Calculated properties

crystal, space group, case, method, remark, result
ikunolite (Bi4S3), -, -, "r2SCAN+D4, with independent particles", -, film extinction coefficient at 248 nm 2.87; film refractive index at 248 nm 1.12
BaSi6N8, Imm2, -, BSE on r2SCAN, -, linear dichroism in N K-edge XAS 0.89 Mb; Bethe-Salpeter exciton binding energy E_b of the first N 1s absorption peak -2.4 eV
EuDyCuS3, #62, -, HSE06, 4f levels left out, calculated energy band gap 1.43 eV
La4Al3O10(114) surface, #139, -, PBEsol, -, surface energy per unit area 1.34 J m⁻²
antiperovskite Nd3InN, Pm-3m, -, r²SCAN, -, crystal density 7.34 g/cm³; E_hull (compound itself excluded from the hull) -111 meV per atom; N(E_F) 0.36 per eV per atom
Ti4N, C2/m, (001) surface, r²SCAN, -, work function Φ 4.20 eV
In6MoO12, #148, -, r²SCAN, -, ion-clamped dielectric constant (r²SCAN) 5.19
Hf2CS MAX phase, -, -, "a calculation of the electrons' pair interaction (RPA screening on LDA's bands, with Morel-Anderson retardation)", -, Coulomb pseudopotential μ* for a phonon energy of 25 meV 0.05
VO2(B), C2/m, -, r2SCANh, the magnetic order is undecided, magnetization M 0.33 Bohr magnetons per atom
Ti4Al2CO, #164, spin-orbit: if heavy, r²SCAN, -, "ρ(300 K) for 8 nm × 8 nm wire (r2SCAN, SOC-corrected where applicable) 41.9 uOhm cm"
Y2MgZn3(10-12) surface, #164, -, r²SCAN, -, work function Φ 3.60 eV
Sm2TlH2, #139, -, r²SCAN, -, ΔH_f -0.70 eV/atom
La3GaO6, #36, -, "r2SCAN, at 300 K with vibrations", -, equilibrium volume at 300 K (r2SCAN + phonons) 15.98 Å3/atom
Mg2HgSe3(010) surface, #9, -, r2SCAN+rVV10, -, VBM depth below vacuum 6.32 eV
Ag2SnTe2S, #36, -, G0W0 from r2SCAN, -, G₀W₀ conduction-band complexity factor 1.1; minimum eigenvalue of the G0W0 electron effective mass tensor 0.07 m_e; largest principal electron effective mass (G₀W₀) 0.22 m_e; assured electron Fermi-surface complexity factor N_v*K* at the G₀W₀ level 1.1; assured DOS mass m_d* for electrons from G₀W₀ 0.12 m_e
HfTaN, #164, -, r²SCAN, -, crystal density 14.46 g/cm³; E_hull (compound itself excluded from the hull) 120 meV per atom; cohesive energy of the solid 7.53 eV/atom; N(E_F) 0.37 per eV per atom
Sc3Se2S2, #12, -, linear response in LDA, -, highest Stoner factor 0.32
Zr6Cu7Zn16, #225, -, r²SCAN, -, modulus of rigidity (G) 47 GPa; modulus of elasticity 125 GPa
Li2GeTe3, #36, -, HSE06, -, calculated minimum direct band gap 1.84 eV
K3Ca2SbO6, #12, -, r2SCAN0, -, volume per atom 14.9 Å3/atom
CaGeTe2, #123, -, r2SCAN+rVV10, -, ΔH_f -0.92 eV/atom
Li2BaGeSe4, #121, -, r²SCAN, -, "κ_L along a at 300 K (BTE, r2SCAN) 2.42 W m⁻¹ K⁻¹; κ_L along b at 300 K (r2SCAN, phonon BTE) 2.42 W m⁻¹ K⁻¹; r2SCAN BTE lattice thermal conductivity along c at 300 K 2.09 W m⁻¹ K⁻¹; phonon mean free path at which the normalized cumulative κ_L reaches 0.5 (BTE with r2SCAN, T = 300 K) 17.9 nm; r2SCAN-BTE orientationally averaged lattice thermal conductivity at 300 K in the isotopically pure limit 2.35 W m⁻¹ K⁻¹; r2SCAN BTE 4ph share of heat-carrying phonon scattering at T = 300 K 7.3 %"
Sc3MoN4, #2, -, HSE06, -, calculated minimum direct band gap 0.53 eV; calculated energy gap including spin-orbit interaction 0.27 eV
Y2Pt2O7, #227, -, "r2SCAN with the gap of HSE06, with independent particles", -, film extinction coefficient at 365 nm 0.00; film refractive index at 365 nm 2.69
CaGaP(001) surface, #62, -, r²SCAN, -, surface energy per unit area 0.76 J m⁻²
RuIr2Te6, #12, temperature: 300, Boltzmann equation in the hybrid HSE06, "without scattering by electrons; metallic, and in good metals electrons carry most of the heat; the lattice part leaves out scattering by electrons, so may be too high", "mean phonon thermal conductivity at 300 K from Boltzmann transport with the HSE06 hybrid functional 17.26 W m⁻¹ K⁻¹; HSE06-BTE phonon thermal conductivity at 300 K, minimised over all directions 9.38 W m⁻¹ K⁻¹; κ_L,max/κ_L,min at 300 K (HSE06, BTE) 3.20"
ZrNb4C4, #87, -, r²SCAN, -, "ρ(300 K) for 8 nm × 8 nm wire (r2SCAN, SOC-corrected where applicable) 32.0 uOhm cm; Drude relaxation time at 300 K (r2SCAN, with any spin-orbit correction) 6.7 fs; ρ_ph(77 K) from Ziman's formula (r2SCAN, with any SOC correction) 3.99 uOhm cm; Drude plasma energy at the r2SCAN level, with any correction for the spin-orbit interaction 4.34 eV; d ln ρ_e-ph/dT at T = 300 K (r2SCAN, SOC-corrected where applicable) 0.434 % per K; ratio of the largest to the smallest principal resistivity 2.09"
lead bismuth oxyiodide, #63, -, r²SCAN, -, volume per atom 22.9 Å3/atom
Co7Ni3, Amm2, -, PBEsol, -, magnetization M 1.34 Bohr magnetons per atom
TiGeO4, #65, -, r2SCAN+rVV10, -, crystal density 5.20 g/cm³; E_hull (compound itself excluded from the hull) 13 meV per atom; cohesive energy of the solid 6.02 eV/atom
Y3Mg2Os, #65, -, "the bands' velocities (r2SCAN, with PBEsol's spin-orbit correction)", -, "Drude plasma energy at the r2SCAN level, with any correction for the spin-orbit interaction 2.32 eV"
ScTi2Al5, #139, -, PBEsol, -, ω_log 24.9 meV; product λ⟨ω²⟩ of EPC constant and mean square phonon frequency 202 meV²